Calculated properties

Task: estimate the DFT-HSE06 result for ruthenium replacing aluminum (RuAl) in wurtzite AlN (charge +2, spin 1/2, about Cs symmetry, nucleus: N with 1 Ru at 1.89 Å and 3 Al at 1.95 to 1.97 Å, 1.89 Å from the atom with the most spin, mean of 2 alike).
Answer: a$_{iso}$(¹⁴N) -0.31 MHz, ¹⁴N dipolar HFCC A$_{dip}$ (A∥ = A$_{iso}$ + 2A_dip) 3.38 MHz, ¹⁴N nuclear quadrupole coupling constant 2.41 MHz, EFG asymmetry parameter η 0.70, spin density integrated over the atom's Voronoi cell 0.038 electrons and atomic p spin population ρ$_{p}$ (PAW sphere) 0.022 electrons

Task: estimate the r2SCAN on HSE06 geometries result for a nitrogen-on-boron antisite (NB) in h-BN (at the measured lattice, charge -1, spin 1/2, about Cs symmetry, nucleus: N with 2 N at 1.42 Å, part of the defect and with the most spin) (remark: a lower, rearranged state exists; in a test radical the isotropic part was over 25% off the all-electron value).
Answer: a$_{iso}$(¹⁴N) 67.9 MHz and ¹⁴N dipolar HFCC A$_{dip}$ (A∥ = A$_{iso}$ + 2A_dip) 37.3 MHz